Relaxed structures from a DFT study of NH2 adsorbed on fluorinated bixbyite In2O3(111), with 10.1 F per nm²

They can include metastable forms and reference structures, such as a clean host or a free molecule. Learned potentials proposed many of the starting structures, and made any amorphous part.

A slab (F18H2In48NO63, net moment 1 μB), relaxed in r2SCAN+rVV10 with the first 40 atoms held:
132
Lattice="14.3236 0 0 -7.1618 12.4046 0 0 0 26" pbc="T T F"
O -0.072 6.263 5
O 1.769 9.211 5
O -1.705 9.331 5
O 3.417 6.011 5.369
O -3.668 6.436 5.37
O 0.243 12.359 5.369
O 10.505 0.03 5.508
O 8.788 2.981 5.468
O 1.933 3.287 5.507
O 5.347 3.3 5.468
O 7.343 6.12 5.468
O 9.039 9.083 5.508
In -0.003 8.268 5.784
In 6.966 1.944 5.857
In 9.152 5.06 5.857
In 5.36 5.396 5.857
In -1.804 5.543 5.966
In 3.259 8.071 5.965
In -1.462 11.191 5.966
In 10.611 2.016 6.104
In 3.6 2.203 6.105
In 1.517 5.307 6.093
In 7.268 8.181 6.105
In -3.327 8.433 6.094
In 1.802 11.065 6.093
In 0.326 2.225 6.333
In -5.4 11.005 6.333
In 5.066 11.575 6.333
O 1.904 0.682 6.372
O 12.775 1.308 6.37
O 6.798 10.41 6.373
O 5.116 0.781 6.595
O 11.085 4.04 6.595
O 5.277 7.579 6.595
O -0.346 4.232 6.854
O 3.665 9.989 6.854
O -3.326 10.585 6.854
O 1.596 7.308 7.069
O -1.633 7.364 7.07
O 0.03 10.133 7.069
O 7.246 2.211 7.929
O 5.429 5.06 7.949
O 8.774 5.15 7.945
O 10.549 1.811 8.219
O 3.438 2.369 8.215
O 7.459 8.167 8.243
O 1.894 4.914 8.369
O -3.935 8.28 8.384
O 1.99 11.594 8.385
O 0.31 1.991 8.518
O -5.583 11.153 8.493
O 5.302 11.664 8.487
In 5.364 1.286 8.72
In 12.581 1.344 8.775
In 10.498 4.025 8.757
In 5.596 7.093 8.797
In 6.894 10.206 8.788
In 2.067 0.846 8.858
In 7.15 4.083 8.98
In 0 4.173 8.986
In -3.555 10.29 8.965
In 3.573 10.305 8.986
In 8.739 1.152 9.107
In 3.764 4.287 9.096
In 1.732 6.986 9.108
In -2.082 7.374 9.121
In 0.245 10.496 9.133
In 8.91 6.939 9.167
O -3.212 12.328 9.511
O -1.955 3.391 9.562
O -0.293 6.312 9.605
O 5.237 9.061 9.569
O -1.566 9.459 9.576
O 6.854 0.125 9.677
O 3.77 6.496 9.747
O 10.762 5.902 9.792
O 1.819 9.045 9.767
O 5.458 3.09 9.901
O 8.909 3.223 9.982
O 7.022 5.908 10.034
O 12.776 0.91 10.898
O 7.291 10.515 10.931
O 1.872 0.925 11
O -3.774 10.162 11.132
O 3.732 10.655 11.124
O 9.118 0.768 11.172
O 0.145 4.039 11.15
O 3.239 4.135 11.178
O 8.773 7.524 11.238
F 1.67 6.565 11.355
O -2.053 7.44 11.5
O 0.143 10.605 11.544
In -1.613 2.94 11.676
F 5.566 7.413 11.716
In 5.534 9.602 11.726
In -3.592 12.244 11.703
In 0.173 0.078 11.822
In -0.394 6.155 11.793
In -1.689 9.46 11.751
In 7.15 0.248 11.863
In 4.906 3.035 11.946
In 3.715 6.223 11.875
In 1.925 9.579 11.896
In 10.506 6.418 11.96
In 10.932 0.143 12.08
O 5.234 1.022 12.094
In 9.128 2.898 12.1
F 7.028 3.46 12.062
In 7.355 5.955 12.118
In 8.886 9.395 12.165
F -2.197 4.93 12.372
O 9.189 4.953 12.495
F 0.206 8.221 12.55
O 11.036 2.179 12.64
In 1.659 3.679 12.559
F 5.316 5.045 12.64
O 3.202 8.155 12.89
F 0.102 2.04 12.955
F -2.208 10.981 13.048
F -5.356 11.483 12.993
F 5.626 11.665 12.976
F 7.109 9.266 13.213
F 3.159 2.425 13.251
F -4.023 8.215 13.273
F 2.493 11.163 13.307
F 7.991 1.491 13.363
F 0.266 5.1 13.478
F 2.811 5.246 13.504
N 4.322 8.864 13.465
F 7.059 6.654 13.934
H 4.882 8.183 13.986
H 3.928 9.54 14.12

A slab (F18H2In48NO63, net moment 1 μB), relaxed in r2SCAN+rVV10 with the first 40 atoms held:
132
Lattice="14.3236 0 0 -7.1618 12.4046 0 0 0 26" pbc="T T F"
O -0.072 6.263 5
O 1.769 9.211 5
O -1.705 9.331 5
O 3.417 6.011 5.369
O -3.668 6.436 5.37
O 0.243 12.359 5.369
O 10.505 0.03 5.508
O 8.788 2.981 5.468
O 1.933 3.287 5.507
O 5.347 3.3 5.468
O 7.343 6.12 5.468
O 9.039 9.083 5.508
In -0.003 8.268 5.784
In 6.966 1.944 5.857
In 9.152 5.06 5.857
In 5.36 5.396 5.857
In -1.804 5.543 5.966
In 3.259 8.071 5.965
In -1.462 11.191 5.966
In 10.611 2.016 6.104
In 3.6 2.203 6.105
In 1.517 5.307 6.093
In 7.268 8.181 6.105
In -3.327 8.433 6.094
In 1.802 11.065 6.093
In 0.326 2.225 6.333
In -5.4 11.005 6.333
In 5.066 11.575 6.333
O 1.904 0.682 6.372
O 12.775 1.308 6.37
O 6.798 10.41 6.373
O 5.116 0.781 6.595
O 11.085 4.04 6.595
O 5.277 7.579 6.595
O -0.346 4.232 6.854
O 3.665 9.989 6.854
O -3.326 10.585 6.854
O 1.596 7.308 7.069
O -1.633 7.364 7.07
O 0.03 10.133 7.069
O 7.241 2.198 7.924
O 5.427 5.051 7.943
O 8.784 5.137 7.93
O 10.565 1.806 8.218
O 3.428 2.366 8.218
O 7.458 8.171 8.248
O 1.902 4.927 8.379
O -3.937 8.276 8.362
O 1.979 11.592 8.388
O 0.316 1.998 8.522
O -5.601 11.153 8.495
O 5.288 11.664 8.496
In 5.352 1.282 8.72
In 12.591 1.344 8.783
In 10.514 4.019 8.751
In 5.618 7.085 8.788
In 6.875 10.201 8.804
In 2.059 0.84 8.869
In 7.157 4.063 8.955
In 0.011 4.186 8.989
In -3.582 10.284 8.965
In 3.555 10.31 8.996
In 8.746 1.153 9.095
In 3.766 4.284 9.093
In 8.923 6.926 9.145
In 1.749 7.014 9.12
In -2.076 7.381 9.116
In 0.207 10.508 9.13
O 5.194 9.054 9.549
O -3.22 12.323 9.516
O -1.932 3.393 9.575
O -0.256 6.34 9.61
O -1.596 9.474 9.58
O 6.854 0.14 9.678
O 3.784 6.504 9.728
O 10.782 5.891 9.76
O 1.784 9.085 9.803
O 5.45 3.087 9.9
O 8.92 3.211 9.955
O 7.068 5.871 9.991
O 12.783 0.909 10.907
O 7.234 10.468 10.943
O 1.851 0.889 11.016
O -3.84 10.153 11.123
O 9.126 0.769 11.156
O 0.181 4.09 11.163
O 3.273 4.183 11.202
O 8.807 7.505 11.212
O 3.705 10.623 11.186
F 1.733 6.735 11.43
O -2.066 7.438 11.437
F 5.781 7.37 11.563
O 0.031 10.637 11.569
In -1.575 2.953 11.688
In 5.453 9.497 11.735
In -3.614 12.224 11.706
In 0.148 0.033 11.833
In -0.368 6.205 11.782
In 3.834 6.242 11.838
In -1.783 9.459 11.77
In 7.141 0.287 11.859
In 10.528 6.41 11.943
In 1.834 9.712 11.915
In 4.925 3.046 11.955
F 7.05 3.48 12.006
In 10.947 0.158 12.09
O 5.207 1.028 12.107
In 9.159 2.88 12.069
In 7.416 5.903 12.081
In 8.811 9.355 12.174
O 9.256 4.913 12.445
F -2.143 4.953 12.381
O 11.065 2.19 12.636
In 1.682 3.766 12.587
F 0.059 8.236 12.628
F 5.372 5.054 12.692
F 0.117 2.075 12.941
O 3.983 8.132 12.884
F -5.422 11.431 13.01
F 5.588 11.619 12.977
F -2.316 10.979 13.074
F -3.985 8.254 13.23
F 6.975 9.232 13.199
F 7.968 1.544 13.343
F 3.179 2.54 13.307
F 2.369 11.39 13.278
F 0.302 5.182 13.496
F 2.815 5.422 13.495
N 2.766 8.555 13.498
H 2.274 7.716 13.816
F 7.407 6.654 13.89
H 3.018 9.108 14.317

A slab (F18H2In48NO63, net moment 1 μB), relaxed in r2SCAN+rVV10 with the first 40 atoms held:
132
Lattice="14.3236 0 0 -7.1618 12.4046 0 0 0 26" pbc="T T F"
O -0.072 6.263 5
O 1.769 9.211 5
O -1.705 9.331 5
O 3.417 6.011 5.369
O -3.668 6.436 5.37
O 0.243 12.359 5.369
O 10.505 0.03 5.508
O 8.788 2.981 5.468
O 1.933 3.287 5.507
O 5.347 3.3 5.468
O 7.343 6.12 5.468
O 9.039 9.083 5.508
In -0.003 8.268 5.784
In 6.966 1.944 5.857
In 9.152 5.06 5.857
In 5.36 5.396 5.857
In -1.804 5.543 5.966
In 3.259 8.071 5.965
In -1.462 11.191 5.966
In 10.611 2.016 6.104
In 3.6 2.203 6.105
In 1.517 5.307 6.093
In 7.268 8.181 6.105
In -3.327 8.433 6.094
In 1.802 11.065 6.093
In 0.326 2.225 6.333
In -5.4 11.005 6.333
In 5.066 11.575 6.333
O 1.904 0.682 6.372
O 12.775 1.308 6.37
O 6.798 10.41 6.373
O 5.116 0.781 6.595
O 11.085 4.04 6.595
O 5.277 7.579 6.595
O -0.346 4.232 6.854
O 3.665 9.989 6.854
O -3.326 10.585 6.854
O 1.596 7.308 7.069
O -1.633 7.364 7.07
O 0.03 10.133 7.069
O 7.25 2.185 7.93
O 5.407 5.033 7.938
O 8.807 5.135 7.924
O 10.542 1.831 8.234
O 3.437 2.376 8.234
O 7.458 8.188 8.239
O 1.915 4.91 8.417
O -3.921 8.276 8.367
O 1.976 11.617 8.364
O 0.306 2.004 8.518
O -5.605 11.136 8.498
O 5.306 11.689 8.477
In 5.35 1.263 8.735
In 2.051 0.836 8.847
In 12.579 1.357 8.784
In 10.516 4.034 8.757
In 5.584 7.11 8.772
In 6.862 10.209 8.819
In 7.136 4.059 8.915
In 0.01 4.187 8.992
In -3.578 10.287 8.969
In 3.553 10.335 8.97
In 8.734 1.154 9.118
In 8.925 6.939 9.103
In 1.775 6.991 9.127
In -2.067 7.382 9.121
In 0.255 10.474 9.134
In 3.791 4.289 9.167
O 5.177 9.077 9.514
O -3.234 12.315 9.513
O -1.939 3.415 9.575
O -0.278 6.34 9.626
O -1.584 9.465 9.58
O 6.854 0.095 9.675
O 10.769 5.918 9.816
O 3.808 6.49 9.764
O 1.816 9.049 9.753
O 5.479 3.046 9.938
O 7.07 5.897 9.881
O 8.901 3.283 9.986
O 12.727 0.936 10.909
O 1.793 0.819 10.967
O 7.17 10.461 10.989
O -3.833 10.134 11.138
O 3.698 10.798 11.056
O 9.06 0.865 11.202
O 0.176 4.055 11.168
O 8.77 7.512 11.195
O 3.451 4.254 11.323
F 1.732 6.397 11.377
F 5.855 7.444 11.471
O -2.043 7.473 11.567
O 0.165 10.565 11.569
In -1.597 2.959 11.696
In -1.692 9.493 11.742
In 5.331 9.525 11.743
In -3.66 12.22 11.708
In 0.087 0.049 11.843
In -0.364 6.193 11.803
In 7.148 0.208 11.858
In 7.378 5.985 11.923
In 2.013 9.576 11.928
In 4.956 2.966 12.029
F 6.97 3.776 11.984
In 3.827 6.394 11.961
In 10.514 6.454 11.969
In 10.898 0.21 12.082
O 5.212 0.939 12.064
In 9.094 2.979 12.076
In 8.765 9.397 12.132
F -2.182 4.962 12.384
In 1.721 3.807 12.544
F 0.316 8.167 12.539
O 3.635 8.406 12.477
O 10.993 2.26 12.63
O 9.129 5.057 12.62
F 0.006 2.013 12.938
F 5.587 5.604 13.025
F -5.457 11.426 13.019
F 5.545 11.603 12.978
F 2.953 2.281 13.127
F -2.271 10.941 13.079
F 6.976 9.005 13.184
F 2.376 11.33 13.236
F 7.767 1.734 13.278
F -4.212 8.177 13.313
F 0.341 5.153 13.5
F 2.972 5.247 13.618
N 5.216 3.419 14.243
H 6.153 3.73 14.495
H 4.534 4.125 14.535
F 4.985 2.308 15.064
